First-principles data

nickel silicide NiSi2 (space group Fm-3m), La diffusion via vacancies, Si sublattice, paired with V_Si, rich limits at the elemental references or the onset of spontaneous vacancy formation, other compounds not considered / PBEsol on r2SCAN geometries (remark: the same calculation in r2SCAN missed its lab check; an upper bound; diffusion in real samples may be far faster) / activation energy of diffusion with equilibrium vacancies (Ni-rich) -1.02 eV / activation energy of diffusion with equilibrium vacancies (Si-rich) -0.34 eV